Calculated properties

adsorbate-free Mo(110), C atom (bonded to H, 2 C and Ru; one of 3 alike) of intact adsorbed (benzene)(1,3-cyclohexadiene)ruthenium, surface coverage 0.89 nm⁻² / PBEsol ΔSCF on r2SCAN+rVV10 geometries (remark: not checked against measurements; partly dissociated, with a bond stretched by over 18%; a charge-transfer final state, so the main line may lie higher) / core-level C 1s binding-energy shift (relative to C bonded to H, 2 C and Ru in gaseous Ru(C6H6)(chd), a weighted mean over 8 such atoms, after adding the adsorbate-free surface's work function): -0.66 eV
organosilicate glass (SiCOH) with 25% of its bridges as Si-CH₂-Si (Si₃₂C₁₆O₄₈H₃₂ model), one NH3 molecule, at one cell's bottleneck, in a ring of 10 Si, 3 C and 7 O atoms, centred 2.07 Å from the nearest atom of the undisturbed glass, closest contact H to O 1.94 Å, at the transition state / r2SCAN+rVV10 (remark: the glass is a bond-switching model) / net molecular charge (Bader): 0.02 e / r_max (longest bond in the molecule): 1.017 angstrom / maximum atomic displacement of the glass: 0.94 angstrom / energy cost of deforming the glass: 0.49 eV